Within r2SCAN+rVV10, tetragonal Mn2GeSe4 (I-42m) is found to have a nearest neighbours (Ge–Se) of 2.37 Å and a nearest neighbours (Mn–Se) of 2.51 Å.

tetragonal Cu3DyPb2Sr2O8 (P4/mmm) was studied in r2SCAN+U, where its nearest neighbours (Cu–O) equals 1.86 Å, its nearest neighbours (Pb–O) equals 2.15 Å, its nearest neighbours (Dy–O) equals 2.39 Å and its nearest neighbours (Sr–O) equals 2.57 Å.

monoclinic In2CdAg2 (C2/m) was studied in r2SCAN, where its nearest neighbours (Ag–In) equals 2.79 Å and its nearest neighbours (Ag–Cd) equals 2.86 Å.

Within r2SCAN+rVV10, trigonal SnBiRbBr6 (P312) is found to have a nearest neighbours (Bi–Br) of 2.87 Å, a nearest neighbours (Sn–Br) of 2.98 Å and a nearest neighbours (Rb–Br) of 3.38 Å.

Within r2SCAN+rVV10, orthorhombic C2H14N6O6P2Zn (Fdd2) is found to have a nearest neighbours (N–H) of 1.01 Å, a nearest neighbours (C–N) of 1.33 Å, a nearest neighbours (P–H) of 1.41 Å, a nearest neighbours (P–O) of 1.51 Å and a nearest neighbours (Zn–O) of 1.93 Å.

Within r2SCAN, monoclinic HfMgK2S4 (P2/m) is found to have a nearest neighbours (Hf–S) of 2.55 Å, a nearest neighbours (Mg–S) of 2.62 Å and a nearest neighbours (K–S) of 3.08 Å.

Within r2SCAN, monoclinic V4Ti2Si3C3 (C2/c) is found to have a nearest neighbours (V–C) of 2.02 Å, a nearest neighbours (Ti–C) of 2.12 Å and a nearest neighbours (V–Si) of 2.56 Å.

triclinic Mn2Fe3TiP6O24 (P1) was studied in r2SCAN+U, where its nearest neighbours (P–O) equals 1.50 Å, its nearest neighbours (Ti–O) equals 1.86 Å, its nearest neighbours (Fe–O) equals 1.89 Å and its nearest neighbours (Mn–O) equals 2.04 Å.

LaFeAl4 (P21/m) was studied in r2SCAN, where its nearest neighbours (Fe–Al) equals 2.36 Å, its nearest neighbours (Al–Al) equals 2.57 Å and its nearest neighbours (La–Al) equals 3.14 Å.

trigonal Pu2NaCs3Br9 (P-3m1) was studied in r2SCAN+U, where its nearest neighbours (Pu–Br) equals 2.87 Å, its nearest neighbours (Na–Br) equals 2.89 Å and its nearest neighbours (Cs–Br) equals 4.01 Å.

rhombohedral SnSiO3 (R-3) was studied in r2SCAN+rVV10, where its nearest neighbours (Si–O) equals 1.77 Å and its nearest neighbours (Sn–O) equals 2.12 Å.

orthorhombic CrFe2O5 (Cmcm) was studied in r2SCAN+U, where its nearest neighbours (Cr–O) equals 1.81 Å and its nearest neighbours (Fe–O) equals 1.93 Å.

tetragonal AlPt2MgLi4 (P-4m2) was studied in r2SCAN, where its nearest neighbours (Li–Pt) equals 2.58 Å, its nearest neighbours (Pt–Al) equals 2.58 Å, its nearest neighbours (Li–Li) equals 2.62 Å and its nearest neighbours (Li–Mg) equals 2.69 Å.

Within r2SCAN, tetragonal Zn4CuFe4 (I4/mmm) is found to have a nearest neighbours (Fe–Fe) of 2.46 Å and a nearest neighbours (Cu–Zn) of 2.53 Å.

tetragonal FeMnBaP2 (I-4m2) was studied in r2SCAN, where its nearest neighbours (Fe–P) equals 2.36 Å, its nearest neighbours (Mn–P) equals 2.36 Å and its nearest neighbours (Ba–P) equals 3.40 Å.

tetragonal Ga3In4ZnBa2 (P-4m2) was studied in r2SCAN, where its nearest neighbours (In–Ga) equals 2.73 Å, its nearest neighbours (Zn–In) equals 2.78 Å and its nearest neighbours (Ba–In) equals 3.64 Å.

orthorhombic RhVNb2 (Ama2) was studied in r2SCAN, where its nearest neighbours (Nb–V) equals 2.49 Å, its nearest neighbours (Nb–Nb) equals 2.53 Å and its nearest neighbours (Nb–Rh) equals 2.77 Å.

orthorhombic Fe2MnV3 (Cmmm) was studied in r2SCAN, where its nearest neighbours (V–Fe) equals 2.56 Å and its nearest neighbours (V–Mn) equals 2.58 Å.

orthorhombic Zn3Ag5La2 (Ibam) was studied in r2SCAN, where its nearest neighbours (Ag–Zn) equals 2.61 Å and its nearest neighbours (La–Zn) equals 3.19 Å.

hexagonal CaC18 (P-62m) was studied in r2SCAN+rVV10, where its nearest neighbours (C–C) equals 1.42 Å and its nearest neighbours (Ca–C) equals 2.67 Å.

CsCuRhF6 (Imma) was studied in r2SCAN, where its nearest neighbours (Cu–F) equals 1.88 Å, its nearest neighbours (Rh–F) equals 1.97 Å and its nearest neighbours (Cs–F) equals 3.06 Å.

Within r2SCAN+rVV10, tetragonal LaTeS (P4/nmm) is found to have a nearest neighbours (La–S) of 2.86 Å and a nearest neighbours (Te–Te) of 3.06 Å.

Within r2SCAN, monoclinic RuNb2Te4 (C2/m) is found to have a nearest neighbours (Ru–Te) of 2.65 Å and a nearest neighbours (Nb–Te) of 2.73 Å.

monoclinic IrSrO3 (C2/c) was studied in r2SCAN, where its nearest neighbours (Ir–O) equals 2.02 Å and its nearest neighbours (Sr–O) equals 2.42 Å.